* KCdGeO3F [P-6m2]: SevenNet-0 (machine-learned potential) (remark: without LO-TO splitting) highest zone-center phonon 798 cm⁻¹
* Mn2Sc [Fd-3m]: HISS (remark: doubtful) density of states within about 0.2 eV of the Fermi level 0.949 states/eV per atom, shear modulus (Hill average) 36.67 GPa, Young's modulus (Hill average) 79.78 GPa, elastic constant C11 80.81 GPa, elastic constant C12 7.99 GPa, elastic constant C44 36.85 GPa